the reaction CH3C(C)C(CH)CH3* → CH3C(C)CCH3* + CH* on Ru(0001); harmonic transition-state theory on optB88-vdW//rev-vdW-DF2 (remark: the same calculation in rev-vdW-DF2 missed its lab check on barriers); log10 k_fwd (s⁻¹) at 200 °C: 4.8; log10 k_fwd (s⁻¹) at 300 °C: 6.2; log10 k_fwd (s⁻¹) at 400 °C: 7.3; log10 of the backward rate constant in site⁻¹ s⁻¹ at 300 °C and unit coverages: 5.8
rhombohedral lanthanum aluminum oxide in R-3c, rhombohedral, Ti_i center, atoms exchanged with reservoirs of the pure elements; HSE (remark: a lower state may be missing; the guest may have taken a host atom's site; a hybrid suits this metal reservoir poorly; not checked against measurements); formation energy (EF = Eg/2): 3.56 eV; equilibrium charge state for a mid-gap Fermi level: 4 e; formation energy at the VBM for charge state +4: -7.28 eV
β-trisilicon tetranitride in P63/m, hexagonal, C_N center, charge +1, on the N site with 3 Si at 1.73 Å, atom: C with 1 N at 1.73 Å and 3 Si at 1.90 Å, part of the defect; HSE06 ΔSCF on r2SCAN geometries (remark: such values missed their lab check); C 1s XPS chemical shift vs. C on the Si site (q = 0): -4.50 eV
amorphous-phase Si4O5N2, one NH3 molecule, guest in the most stable position of one cell, its centre 2.41 Å from the nearest atom of the empty glass, nearest guest–host pair H–O at 1.53 Å; r2SCAN on r2SCAN+rVV10 geometries (remark: not checked against measurements; a learned potential made the glass; bonds of the glass change); dissolution energy (referenced to the free gas, negative if favorable): -0.93 eV
carbon in Fd-3m, cubic, Bi_C center; G₀W₀@r2SCAN + r2SCAN relaxation energies (remark: spin-orbit coupling matters here, and is left out; not converged with the cell's size; the host's gap may be too narrow; not checked against measurements); (+/0) CTL above the VBM: 4.76 eV; (0/-) CTL above the VBM: 5.79 eV
a Si dangling bond (backed by three O) near the interface of SiO2 on Si0.75Ge0.25(001) strained to Si, 3.6 Å into the amorphous SiO2 from interface 2, total charge 0, reaction: Si-H + H2O → Si-OH + H2; r2SCAN + transition-state theory with a kT/h prefactor (remark: one path at one site in one model; not checked against measurements); log10(kf/s⁻¹) with zero-point energy correction at 125 °C: -4.3; log10(kf/s⁻¹) with zero-point energy correction at 400 °C: 3.0
an adlayer of N(CH3)2 on Co/Si-terminated CoSi(100), 1.17 nm² cell; rev-vdW-DF2; φ (coverage 6.0 nm⁻²): 3.08 eV; adsorbate Bader charge, averaged over the adlayer, at 6.0 adsorbates/nm²: -0.68 e
amorphous In-Ga mixed oxide with a molar In-to-Ga ratio of 1:1, O atom (bonded to 1 In and 2 Ga; 3.60 Å from the defect) at interstitial H (charge +1; as a hydroxyl; nearest metals Ga at 2.5 Å, Ga at 2.7 Å, In at 2.7 Å, In at 2.7 Å and Ga at 2.8 Å); r²SCAN (remark: such values missed their lab check; a learned potential made the glass); ¹⁷O quadrupolar coupling constant C_Q: 5.39 MHz; EFG tensor asymmetry: 0.54
gas-phase protolysis CoCp2 + HCl → CoCpCl + CpH; PW6B95-D3(BJ)//ωB97X-D3(BJ) (remark: the same calculation in ωB97M-V missed its lab check on transition metals' reaction enthalpies); molar reaction enthalpy ΔrH at T = 298 K: 6.8 kJ mol⁻¹
TaCl4(AsH3) + Cl⁺ + 2e⁻ channel in the electron ionization of gas-phase TaCl5(AsH3); PBE0-D3(BJ)//ωB97X-D3(BJ) (remark: not checked against measurements); thermochemical reaction threshold ΔE(0 K): 16.64 eV
gas-phase dissociative ionization e⁻ + GeCl2(PMe3) → GeCl2 + PMe3⁺ + 2 e⁻; PBE0-D3(BJ)//ωB97X-D3(BJ) (remark: not checked against measurements); thermochemical reaction threshold ΔE(0 K): 8.83 eV
P-4m2 phase of Si3Ge in which boron substitutes for 12.5% of the germanium atoms (1.5×10²¹ dopants per cm³), atomically ordered alloy, regular array of charge-neutral dopants, local symmetry -42m, undoped lattice constants from r2SCAN; r²SCAN (remark: not checked against measurements); mean nearest-neighbour distance of boron: 2.095 Å; B off-center displacement: 0.00 Å; average distance from the original host atom to its nearest neighbors before substitution: 2.396 Å
InGaZnO4 with an amorphous structure, O atom (bonded to 3 In and 1 Ga at 1.90 to 2.56 Å), pristine, quenched model 5; HSE06 on r2SCAN geometries (remark: such values missed their lab check; a learned potential made the glass); ¹⁷O quadrupolar coupling constant C_Q: -2.25 MHz
amorphous In-Ga mixed oxide with a molar In-to-Ga ratio of 2:1, O atom (neighbours In at 2.14 Å (which has 7 O), In at 2.15 Å (5 O), In at 2.21 Å (6 O), In at 2.41 Å (6 O); 2.91 Å from the defect) at an O vacancy holding two H (charge 0; as two H on metals; the missing O was bonded to 4 In; nearest metals In at 2.1 Å, In at 2.2 Å, In at 2.6 Å, In at 2.6 Å and In at 3.5 Å); r2SCAN ΔSCF (remark: not checked against measurements; a learned potential made the glass); ΔEB(O 1s) with respect to the pristine-film O average: -0.30 eV
W(OH)Cl4* → WCl4* + OH* on Si-terminated tetragonal WSi2(112); RPBE//rev-vdW-DF2 (remark: the surface itself rearranges; a reactant or product has no intact minimum); Ea from the adsorbed reactant: 0.22 eV
substitutional N_O defect at the (010) 180° domain wall of Pca2_1 ZrO2, Pbca-type wall with reversed tetragonal displacements and in-register polar layers, defect of charge -1 at fractional coordinates (0.25, 0.25, 0.25) of the nonpolar parent, 4-fold oxygen site, wall area per defect 54 Å²; HSE06 on r2SCAN+rVV10 geometries (remark: not checked against measurements; uncorrected for its images' field, which can attract the wall); energy of attraction between the defect and the domain wall (negative if they repel): 0.023 eV; magnitude of the energy change of the defect from one domain to the other: 0.001 eV